Computed values

At the HSE06-D3(BJ)//r2SCAN+rVV10 level, a neutral Mg atom on Ga's site in GaP(001)-2×2:H (each dimer carrying one hydrogen atom, supercell area 1.18 nm²) (remark: r2SCAN+rVV10 missed its lab check) shows a segregation energy from the tenth atomic layer to the second atomic layer (negative if favourable) of -0.55 eV, a segregation energy from the tenth atomic layer to the fourth atomic layer (negative if favourable) of -0.42 eV, a segregation energy from the tenth atomic layer to the sixth atomic layer (negative if favourable) of 0.01 eV and a segregation energy from the tenth atomic layer to the eighth atomic layer (negative if favourable) of -0.06 eV.